compound & space group & theory & optical anisotropy Δn & refractive index n \\
\hline
Na$_2$AgSb & Cmcm & r2SCAN, of the electrons alone, at long wavelengths & 0.897 & 3.222 \\
HgTe2O5 & P21 & r2SCAN, of the electrons alone, at long wavelengths & 0.139 & 2.257 \\
Pb$_2$BrCl$_3$ & P2$_1$/m & r2SCAN, of the electrons alone & 0.066 & 2.248 \\
ZnGa$_2$ZrN$_4$ & R3m & r2SCAN, of the electrons alone, at long wavelengths & 0.144 & 2.612 \\
TaOF$_3$ & Imm2 & r2SCAN, of the electrons alone & 0.427 & 1.785 \\
Al$_2$SnO(BO$_3$)$_2$ & R-3 & r2SCAN, of the electrons alone, at long wavelengths & 0.139 & 1.704 \\
NaRaP & P6$_3$/mmc & r2SCAN, of the electrons alone, at long wavelengths & 0.163 & 2.752 \\
CaV$_2$O$_6$ & C2/m & r2SCAN, of the electrons alone, at long wavelengths & 0.240 & 1.981 \\